{"compound": "interstitial N₂ in a-InGaZnO with In:Ga:Zn = 1:1:2", "system": "at a site beside a void where it rests at charge 0 as an N2 molecule, with N bonded to no metal, and N bonded to In at 2.57 Å, Fermi level at the conduction band minimum, against N2 gas", "method": "r2SCAN meta-GGA", "remark": "a learned potential made the glass; not checked against measurements; without dispersion; one site in one model", "formation energy (charge 0) [eV]": 0.84}
{"compound": "the gas-phase dissociative electron attachment e⁻ + YBr2(NH2) → YBr2 + NH2⁻", "method": "PBE0-D3(BJ)//ωB97X-D3(BJ)", "remark": "not checked against measurements", "thermochemical threshold energy at 0 K [eV]": 3.70}